DFT results

Compound; Space group; System; Theory; Remark; Result
the second transition state in the aqueous cleavage of the Si-N bond of Si(NHSiH3)3-NH2 (a cluster model of silicon nitride) by HF with acetic acid; -; "3 further explicit waters, etchant at 1 mol/L, its parts already together, associative path; at this point: Si-N breaks"; B3LYP-D4/C-PCM; -; "Si–N distance to the leaving group 2.697 angstrom; abs(ν_imag) 108 cm-1"
amorphous InGaZnO_x (In/Ga/Zn molar ratio 2/2/1); -; O atom (bonded to 1 In, 2 Ga and 1 Zn at 1.98 to 2.29 Å), defect-free quenched configuration #6; r2SCAN meta-GGA; "such values missed their lab check; a learned potential made the glass"; "C_Q(¹⁷O) -2.46 MHz; asymmetry parameter η of the electric field gradient tensor 0.74"
NbN (niobium nitride); P-6m2, no. 187; W interstitial migration; r2SCAN meta-GGA; -; "net Bader charge of the W atom in the transition state 0.77 e; transition-state tungsten magnetic moment 0.0 μB; V_rel (saddle point) 26.6 Å³; minimum W-N distance at the transition state 1.84 angstrom; minimum W-Nb distance at the transition state 2.23 angstrom"
the gas-phase dissociative electron attachment e⁻ + MoCl5(NMe3) → MoCl4(NMe3) + Cl⁻; -; -; ωB97M-V//ωB97X-D3(BJ); not checked against measurements; thermochemical reaction threshold ΔE(0 K) -2.21 eV